| formula | system | method | remark | result |
|---|---|---|---|---|
| amorphous SiO2 surface with 4.1 OH groups per nm² | band of the bend of CH bonded to two C and Hf (the 5th highest in wavenumber of 6 such; 2 modes per cell) at the reacting site before the step O-H* + (O)2Hf(C5H5)(NMe2)* → (O)3Hf(C5H5)* + HNMe2 (earlier: HfCp(NMe2)3 binds at O-H and loses NMe2 as HNMe2, then the grafted group loses NMe2 as HNMe2 to another O-H), supercell cross-section 1.5 nm² | r²SCAN+rVV10 | such values missed their lab check in r2SCAN+rVV10; one small patch, and a learned potential made the glass | harmonic frequency ω of the band's lowest-frequency mode 909 cm-1; highest harmonic normal-mode frequency within the band 923 cm-1 |
| an adatom of Zr on free-standing monolayer h-BN | - | hybrid DFT (HSE06) | such sites, shapes and spins missed their lab check | spin magnetic moment per supercell, charge state 0 4 Bohr magnetons; nearest-neighbor Zr–N distance in charge state 0 2.55 Å; Bader net charge on zirconium in charge state 0 0.39 e; spin magnetic moment per supercell, charge state -1 1 Bohr magnetons; nearest-neighbor Zr–B distance in charge state -1 2.29 Å; Bader net charge on zirconium in charge state -1 0.15 e |
| bond-breaking step that turns adsorbed SiH2I into adsorbed SiH2 plus iodine adatom on Si/Ti-terminated Ti5Si3(0001) | - | rev-vdW-DF2 | not checked against measurements; the program warned about an electronic state | reaction energy at infinite separation of the adsorbed species -1.06 eV |
| a Ga vacancy near the interface of SiO2 on the polar faces of Al0.25Ga0.75N | 0.8 Å into the Al0.25Ga0.75N from interface 1, the metal face, (0001), of Al0.25Ga0.75N against SiO2, at a site bonded to 3 N + 1 O | DFT (r2SCAN) | one site in one model; shallow levels aren't counted; the defect moves or rebonds away from this site; includes a wider rearrangement of the stack | equilibrium trap charge state with the Fermi level at Ev of Al0.25Ga0.75N 3 e; stable charge state at the CBM of Al0.25Ga0.75N -3 e |
| tetragonal (P42/nmc) Hf0.5Zr0.5O2 with Zn on 3.12% of the cation sites and compensating vacancies on 1.56% of the O sites | clamped to the polar phase's (111) plane at +2% biaxial strain, in its own lowest orientation, one quasi-random Zr16Hf15ZnO63 cell | r²SCAN+rVV10 | the tetragonal cell is distorted, and is tetragonal only on average | average Bader charge per Zn atom 1.36 e; average Bader charge per Hf atom 2.73 e; average Bader charge per Zr atom 2.69 e; average Bader charge per O atom -1.35 e |
| transition state of the gas-phase reaction Ru(cyclo[CHCHCHCHN])(EtCp) + Si(CH3)(OSiH3)3 → Ru(cyclo[CHCHCHCHN])(CH3) + Si(OSiH3)3(cyclo[C(CH2CH3)CHCHCHCH]) | singlet path, step 2 of 2; second reactant: a molecular model of a methyl; surface modeled: a low-k organosilicate | ωB97X-D3(BJ) | - | absolute value of the imaginary frequency 122 cm-1; additional inter-reactant Ru–Si bond distance 2.73 Å; Mayer bond index of the additional Ru–Si bond joining the two reactants 0.28; net charge of the first reactant fragment from Hirshfeld population analysis 0.25 e |
| ZnSe (F-43m) with I on 3.12% of the Se sites (6.9×10²⁰ cm⁻³) | periodic array of neutral dopants, at the undoped r2SCAN lattice, site symmetry -43m | DFT (r2SCAN) | not checked against measurements | mean NN distance dNN of I 2.781 Å; displacement of the I atom from its ideal lattice site 0.00 Å; mean NN distance dNN of the replaced atom (undoped host) 2.454 Å |
| one O atom on free-standing monolayer h-BN with a single B vacancy whose 3 rim atoms are replaced by O | in the landing configuration | r²SCAN+rVV10 | - | distance to the membrane center plane 1.39 Å; AIM atomic charge q(O) -0.88 e; m_O within the PAW augmentation sphere 0.00 Bohr magnetons; d_min(guest O–sheet B) 1.43 Å; d_min(guest O–sheet N) 1.51 Å; largest atomic shift in the 2D host lattice 0.72 Å |